First-principles data

At the PBE0-D3(BJ) level, gaseous Ag(acnac) (acnac: 4-methylamino-3-penten-2-onato) shows a Ag-N distance (centre to ligand) of 2.136 Å, a Ag-O distance (centre to ligand) of 2.163 Å, an intrinsic atomic orbital charge on the central Ag of 0.69 e and a Bader charge on the central Ag of 0.61 e.